bare Mo(110) surface relative to amorphous SiO2 with 4.1 OH nm⁻², initial uptake of MoOCl4 after the inhibitor ethanol (100 Pa; a layer with a one-molecule gap in each cell wherever it stays), precursor at 10 Pa by transition-state theory on optB88-vdW//r2SCAN+rVV10 (no better than guessing on published processes) (remark: r2SCAN+rVV10 missed its lab check on sticking probabilities; first steps on ideal surfaces, not a film's selectivity; one patch of a glass that a learned potential made; the slab has a lower form; this approach missed its lab check on selectivity; uptake on Mo(110) is rough) => log10 uptake rate on Mo(110) minus log10 uptake rate on SiO2 at 250 °C 1.1